monoclinic ordered Pt₂Ge₁.₅Si₁.₅ (space group Pm) (shear strain of +4.5% between the [100] and [001] directions) was studied in SevenNet-0 (machine-learned potential), where its energy relative to the unstrained cell equals 4.106 meV/atom and its shear stress equals 1.679 GPa.

Within PET-OMat-S (machine-learned potential), zinc-blende CdSe (+1.5% biaxial strain in (111), no Poisson relaxation) is found to have an energy relative to the unstrained cell of 4.260 meV/atom and a mean in-plane stress, positive in tension of 1.458 GPa.